Ta₄NbCr (P4/mmm, no. 123) was studied in r2SCAN meta-GGA, where its resistivity–mean free path product along the worst axis equals 14.0 ×10⁻¹⁶ Ω m² and its transport spin polarization Pt equals -6 %. Within r2SCAN meta-GGA, Rh₂SbAs (Pmn2₁, no. 31) is found to have a resistivity–mean free path product along the worst axis of 36.9 ×10⁻¹⁶ Ω m².